Relaxed structures from a DFT study of a Si dangling bond (backed by two Si and one O) near the interface of HfO2 on Si(001)

They can include metastable forms and reference structures, such as a clean host or a free molecule. Learned potentials proposed many of the starting structures, and made any amorphous part.

A reaction's end (H6Hf39O90Si104), relaxed in HSE06:
239
Lattice="10.8885 0 0 0 10.8885 0 -0.3885 -0.5417 31.6355" pbc="T T T"
O 1.339 9.356 0.185
O 1.188 4.141 0.307
Si 7.64 8.394 0.401
Si 0.168 10.483 0.408
Si 5.375 10.724 0.449
Si 2.406 3.074 0.561
Si 5.837 4.972 0.739
Si 10.871 5.188 0.663
Si 2.398 8.227 0.714
Si 7.45 3.183 0.773
Si 1.236 1.316 1.693
Si 9.332 9.484 1.705
Si 6.541 1.341 1.873
Si 9.308 4.034 1.946
Si 3.979 4.107 1.94
Si 6.697 6.8 1.905
Si 3.935 9.512 1.894
Si 1.14 6.748 1.981
Si 8.021 -0.017 3.126
Si 2.552 0.021 3.188
Si 10.729 2.606 3.157
Si 5.284 8.128 3.238
Si 10.628 8.154 3.21
Si 5.217 2.662 3.298
Si 2.59 5.445 3.28
Si 8.051 5.479 3.305
Si 1.195 4.018 4.537
Si 1.158 9.525 4.525
Si 6.67 9.517 4.535
Si 3.873 1.32 4.639
Si 9.358 1.307 4.552
Si 6.629 4.068 4.58
Si 3.913 6.809 4.63
Si 9.383 6.809 4.664
Si 5.292 -0.041 5.921
Si 10.701 -0.036 5.929
Si 8.004 2.692 5.909
Si 10.76 5.401 5.93
Si 2.518 8.171 5.923
Si 2.525 2.698 5.96
Si 5.269 5.418 5.956
Si 7.987 8.171 5.952
Si 1.162 1.333 7.292
Si 6.639 1.332 7.287
Si 3.901 4.057 7.316
Si 9.368 4.054 7.267
Si 1.203 6.776 7.306
Si 6.633 6.796 7.292
Si 3.909 9.502 7.274
Si 9.351 9.507 7.319
Si 2.549 -0.022 8.617
Si 10.708 2.703 8.645
Si 8.013 5.429 8.611
Si 5.252 8.136 8.64
Si 7.986 -0.023 8.672
Si 5.275 2.686 8.655
Si 2.555 5.422 8.684
Si 10.71 8.129 8.659
Si 3.883 1.323 10.002
Si 9.357 1.355 10.009
Si 1.175 4.047 10.028
Si 6.659 4.08 9.968
Si 3.933 6.777 10.033
Si 9.353 6.756 10.018
Si 1.208 9.504 9.982
Si 6.597 9.493 10.012
Si -0.139 -0.005 11.327
Si 8.014 2.752 11.342
Si 7.941 8.091 11.348
Si 5.222 -0.036 11.371
Si 2.537 2.678 11.382
Si 5.304 5.392 11.366
Si 10.716 5.408 11.399
Si 2.557 8.151 11.353
Si 6.577 1.426 12.616
Si 9.345 9.498 12.575
Si 3.934 4.029 12.71
Si 1.238 6.77 12.711
Si 1.18 1.332 12.777
Si 9.36 4.06 12.793
Si 6.625 6.725 12.787
Si 3.875 9.485 12.774
Si 7.979 0.044 13.803
Si 10.683 8.149 13.936
Si 5.262 2.688 14.119
Si 2.645 5.414 14.074
Si 5.215 8.073 14.111
Si 2.527 -0.027 14.162
Si -0.133 2.725 14.168
Si 7.99 5.375 14.198
Si 6.669 9.577 15.128
Si 9.224 1.319 15.303
Si 9.48 6.776 15.402
Si 1.109 9.425 15.398
Si 3.941 1.294 15.536
Si 1.313 4.109 15.503
Si 6.583 4.013 15.593
Si 3.927 6.718 15.607
Si 8.108 8.343 16.418
H 9.176 4.235 16.456
Si 10.317 10.595 16.545
Si 2.009 7.646 16.624
Si 5.502 -0.058 16.714
Si 0.373 5.904 16.719
Si 7.625 2.248 16.792
Si 2.904 2.959 16.868
H 9.57 3.822 16.943
Si 5.135 5.197 17.086
O 9.168 9.486 17.186
O 6.577 1.06 17.285
O 6.978 7.658 17.319
O 4.024 4.011 17.539
O 4.962 9.865 17.941
O 10.587 0.41 18.01
H 2.221 8.097 18.016
H 8.236 2.717 18.051
O 0.045 5.486 18.245
O 2.334 2.309 18.252
O 5.724 5.752 18.51
Hf 5.971 7.992 19.024
Hf 9.223 10.225 19.298
Hf 0.995 1.395 19.448
O 7.716 8.97 19.405
O 1.671 10.296 19.539
O 3.905 7.886 19.58
Hf 3.675 9.996 19.705
O 10.576 2.846 19.757
O 8.587 6.142 19.85
O 8.079 0.884 19.885
O 4.328 1.059 19.938
Hf 10.131 4.866 19.956
O 5.97 3.006 20.052
Hf 3.941 3.168 20.223
O 10.105 8.751 20.309
O 2.486 4.562 20.493
Hf 6.834 4.949 20.45
O 8.515 3.776 20.641
O 5.489 9.725 20.611
O 6.519 7.11 20.726
O 10.485 0.383 20.765
Hf 6.242 0.889 20.779
O 2.089 1.98 21.053
O 4.817 5.055 21.056
Hf 3.337 6.615 21.139
Hf 8.375 7.845 21.166
Hf 9.208 2.011 21.367
O 0.343 5.277 21.545
Hf 0.853 9.581 21.472
O 1.517 7.648 21.58
O 2.943 10.072 21.629
O 7.615 9.889 21.89
O 7.319 1.928 22.187
O 4.038 2.884 22.247
Hf 1.661 3.812 22.286
O 4.424 7.668 22.324
O 9.14 6.362 22.422
O -0.223 2.818 22.547
O 6.904 4.942 22.496
O 5.239 0.468 22.642
Hf 3.19 0.865 22.741
Hf 5.697 9.113 22.756
O 3.039 5.44 22.936
O 10.191 8.744 22.856
Hf 0.16 6.772 23.002
Hf 5.019 4.535 23.225
O 7.414 7.962 23.241
O 1.083 -0.237 23.256
O 9.232 0.761 23.399
O 2.034 2.259 23.672
Hf 8.618 9.755 23.714
Hf 7.842 6.011 24.022
Hf 0.207 1.481 24.084
Hf 6.778 1.49 24.098
O 0.869 5.049 24.062
O 1.637 7.732 24.349
O 5.974 3.244 24.403
O 6.674 10.358 24.427
O 3.31 -0.255 24.49
O 5.742 5.991 24.519
O 9.937 6.652 24.842
O 4.979 8.587 24.759
Hf 2.617 5.997 24.95
O 3.673 4.251 25.09
O 8.553 4.42 25.224
Hf 1.665 9.584 25.262
O 0.251 2.859 25.541
O 5.131 1.334 25.601
O 8.862 9.611 25.705
O 0.737 0.407 25.788
O 7.988 1.514 25.768
Hf 10.521 4.804 25.772
O 7.66 7.045 25.844
Hf 4.794 10.271 25.893
Hf 5.686 7.253 26.105
Hf 4.39 3 26.401
O 1.419 5.661 26.549
O 3.666 6.83 26.491
Hf 9.422 7.773 26.57
O 0.352 8.721 26.728
O 3.064 9.493 26.78
Hf 7.813 3.285 26.862
O 5.95 4.172 26.91
O 6.232 9.188 27.052
Hf 8.029 -0.137 27.315
O 2.525 2.694 27.347
Hf 0.497 1.826 27.358
O 9.792 3.388 27.361
O 9.908 5.993 27.514
O 4.515 0.31 27.947
O 9.839 0.494 27.864
O 7.125 1.694 28.034
Hf 2.345 6.654 28.119
O 6.121 6.725 28.124
O 8.918 8.902 28.214
O 1.449 0.215 28.549
O 7.837 4.322 28.744
O 3.689 5.276 28.684
Hf -0.056 9.723 28.692
O 4.747 2.938 28.779
Hf 3.134 9.925 28.794
Hf 5.864 4.876 28.893
Hf 10.107 4.625 29.026
O 1.657 8.455 28.986
O 0.546 2.975 29.088
O 6.952 -0.454 29.185
Hf 2.519 3.611 29.166
O 1.219 5.357 29.187
Hf 6.371 8.476 29.182
Hf 5.656 1.154 29.28
O 4.394 8.456 29.261
O 7.487 7.373 30.512
O 10.233 10.237 30.525
O 4.465 -0.012 30.67
O 2.771 2.437 30.763
O 5.382 4.842 30.813
H 7.277 2.299 30.932
O 9.789 5.108 30.921
H 2.66 7.008 31.196
O 6.099 9.033 31.614
